When Ca<sub>6</sub>Si<sub>2</sub>Sb (Immm, no. 71) is calculated with r²SCAN, the mean atomic volume is 29.4 Å3/atom. We ran r²SCAN on RbUBS4 (P21/m) and found that its magnetic moment is 0.29 μB per atom. We ran r²SCAN on Ca<sub>2</sub>Ir<sub>3</sub>PdGe<sub>4</sub> (P-4m2, no. 115) and found that its ε<sub>1</sub> at 633 nm is -11 and its imaginary relative permittivity (2nk) at 633 nm is 13. We ran r²SCAN+U on BiMnRhO<sub>6</sub> (P4<sub>2</sub>nm, no. 102) and found that its size of the Mn NMR quadrupolar coupling C<sub>Q</sub> is 17.3 MHz, its highest Mn NQR frequency is 4.78 MHz, its electric field gradient V<sub>zz</sub> at Rh is 4.48 ×10²¹ V/m² and its EFG asymmetry parameter η at the Rh site is 0.33.